Simulation summary

Q: What does r²SCAN give for Hf2O3 (space group C2/m)?
A: The O-site bond length averaged over the 4 nearest neighbours is 2.185 Å.

Task: estimate the r²SCAN result for Cu2CdSiO2Te2 (space group C2).
Answer: O-site bond length averaged over the 4 nearest neighbours 2.130 Å